First-principles data

r2SCAN run on Ba1 Mg2 Si2 (space group P4/nmm) finished: permittivity at 633 nm (ε1) = 13, permittivity at 633 nm (ε2) = 15
r2SCAN run on TaFeRuPt (space group Pmmm) finished: permittivity at 633 nm (ε1) = 17, permittivity at 633 nm (ε2) = 34
r2SCAN run on CaMgAu6 (space group Pmm2) finished: permittivity at 633 nm (ε1) = -17, permittivity at 633 nm (ε2) = 9.8
r2SCAN run on Al1 Au11 La1 (space group C2/m) finished: permittivity at 633 nm (ε1) = -12, permittivity at 633 nm (ε2) = 16
r2SCAN+rVV10 run on Sc1 Te2 Y1 (space group R-3m) finished: permittivity at 633 nm (ε1) = -1.8, permittivity at 633 nm (ε2) = 2.9
r2SCAN run on Hf2 Mn1 Rh1 (space group P4/mmm) finished: permittivity at 633 nm (ε1) = 9.5, permittivity at 633 nm (ε2) = 22
r2SCAN run on Ni2 Sc1 Si2 (space group I4/mmm) finished: permittivity at 633 nm (ε1) = -0.84, permittivity at 633 nm (ε2) = 9.8
r2SCAN run on C2 Ga1 Nb3 (space group P6_3/mmc) finished: permittivity at 633 nm (ε1) = -1.1, permittivity at 633 nm (ε2) = 35